Computed values

a single Mo adatom on Ta(110) with Ag in a quarter of its top layer; transition-state theory on PBEsol with r2SCAN+rVV10's prefactor (remark: not checked against measurements; the added element's arrangement is assumed); single-path hopping rate in the most favorable direction at 25 °C 8.8e-08 s⁻¹; single-path hopping rate in the most favorable direction at 100 °C 0.00087 s⁻¹; single-path hopping rate in the most favorable direction at 250 °C 31 s⁻¹; single-path hopping rate in the most favorable direction at 400 °C 11000 s⁻¹
single Ta adatom on clean AlN(10-10); transition-state theory on PBEsol with r2SCAN+rVV10's prefactor (remark: the same calculation in r2SCAN+rVV10 missed its lab check on barriers; assumes that the spin changes freely along the path); single-path hopping rate in the most favorable direction at 25 °C 0.00013 s⁻¹; single-path hopping rate in the most favorable direction at 100 °C 0.29 s⁻¹; single-path hopping rate in the most favorable direction at 250 °C 1800 s⁻¹; single-path hopping rate in the most favorable direction at 400 °C 230000 s⁻¹
a single Ni adatom on Ag(111); transition-state theory on RPBE with r2SCAN+rVV10's prefactor (remark: the same calculation in r2SCAN+rVV10 missed its lab check on barriers; only a scale, as the barrier is under 3 kT); single-path hopping rate in the most favorable direction at 25 °C 2.7e+11 s⁻¹; single-path hopping rate in the most favorable direction at 100 °C 4e+11 s⁻¹; single-path hopping rate in the most favorable direction at 250 °C 6.4e+11 s⁻¹; single-path hopping rate in the most favorable direction at 400 °C 8.4e+11 s⁻¹
single Mo adatom on monolayer MoS2 under 3% of biaxial tension; transition-state theory on PBEsol with r2SCAN+rVV10's prefactor (remark: the same calculation in r2SCAN+rVV10 missed its lab check on barriers; assumes that the spin changes freely along the path); single-path hopping rate in the most favorable direction at 25 °C 1.8e-20 s⁻¹; single-path hopping rate in the most favorable direction at 100 °C 9.8e-14 s⁻¹; single-path hopping rate in the most favorable direction at 250 °C 4.6e-06 s⁻¹; single-path hopping rate in the most favorable direction at 400 °C 0.083 s⁻¹
single ruthenium atom on the (111) face of iridium; transition-state theory on RPBE with r2SCAN+rVV10's prefactor (remark: the same calculation in r2SCAN+rVV10 missed its lab check on barriers; functionals disagree on its spin); single-path hopping rate in the most favorable direction at 25 °C 4.5e+07 s⁻¹; single-path hopping rate in the most favorable direction at 100 °C 4e+08 s⁻¹; single-path hopping rate in the most favorable direction at 250 °C 4.7e+09 s⁻¹; single-path hopping rate in the most favorable direction at 400 °C 1.9e+10 s⁻¹
single adatom of Mo on Cu(111) with one quarter of its top-layer sites taken by Ge; transition-state theory on RPBE with r2SCAN+rVV10's prefactor (remark: not checked against measurements; the added element's arrangement is assumed); single-path hopping rate in the most favorable direction at 25 °C 1.7e+10 s⁻¹; single-path hopping rate in the most favorable direction at 100 °C 4.5e+10 s⁻¹
isolated Al adatom on Al(111) with 0.25 ML of Zn substituted into the surface layer; transition-state theory on PBEsol with r2SCAN+rVV10's prefactor (remark: not checked against measurements; the added element's arrangement is assumed); single-path hopping rate in the most favorable direction at 25 °C 1.2e+10 s⁻¹; single-path hopping rate in the most favorable direction at 100 °C 3.7e+10 s⁻¹; single-path hopping rate in the most favorable direction at 250 °C 1.4e+11 s⁻¹
C/W<sub>2</sub>N(001) (single adatom, clean surface, tetragonal β-Mo<sub>2</sub>N structure type); transition-state theory on RPBE with rev-vdW-DF2's prefactor (remark: the same calculation in r2SCAN+rVV10 missed its lab check on barriers; the adatom is metastable, as it's lower once it enters or rearranges the surface; the surface is metastable, as it has a lower form); single-path hopping rate in the most favorable direction at 25 °C 7.6e-07 s⁻¹; single-path hopping rate in the most favorable direction at 100 °C 0.0051 s⁻¹; single-path hopping rate in the most favorable direction at 250 °C 120 s⁻¹; single-path hopping rate in the most favorable direction at 400 °C 30000 s⁻¹